First-principles data

1. Tb3SnTe2 in C2/c: r2SCAN+rVV10 ΔE_f -1.44 eV atom⁻¹
2. Y4PbS2 in Cmcm: r2SCAN+rVV10 ΔE_f -1.59 eV atom⁻¹
3. HgInPSe in R3m: HSE06+D3 ΔE_f -0.30 eV atom⁻¹
4. Cd3Ga2Te6 in C2: r²SCAN ΔE_f -0.49 eV atom⁻¹
5. TbAlSn2O7 in P21/c: r2SCAN+rVV10 ΔE_f -2.61 eV atom⁻¹
6. Ca8Ge7PO24 in P-1: r2SCANh ΔE_f -2.44 eV atom⁻¹
7. Ta2NbTe6 in C2/m: r2SCAN+D4 ΔE_f -0.48 eV atom⁻¹
8. SrAlGeH in P3m1: r2SCAN+rVV10 ΔE_f -0.63 eV atom⁻¹